Computed values

PtZn$_4$ [Cm] was studied in DFT (r2SCAN), where its volume per atom equals 15 Å³/atom.